Calculations on an O atom (bonded to 1 Ga and 2 Zn; 3.75 Å from the defect) at interstitial H (charge +1; as a hydroxyl; nearest metals Ga at 2.5 Å, Ga at 2.6 Å, In at 2.6 Å, In at 2.7 Å and In at 2.7 Å) in amorphous InGaZnO₄ cooled from the melt at 3 K/ps with r2SCAN (remark: such values missed their lab check; a learned potential made the glass) yield a ¹⁷O quadrupole coupling constant (C_Q) of 5.55 MHz and a η (EFG) of 0.45.